Calculated properties

W (110), bare, WCl5 adsorbed on a full inhibitor layer of butanethiol (bound by BuSH → C4H9* + S* + ½ H2; 2.7 per nm²), less one molecule per cell,, 1.48 nm² supercell by r2SCAN+rVV10 → shortest distance from the molecule's Cl to the surface's W 2.49 angstrom, minimum adsorbate–surface W–W distance 2.59 angstrom, z-position of the precursor W relative to the top heavy atom of the undisturbed layer -2.2 angstrom, Bader net charge of the adsorbate -1.72 e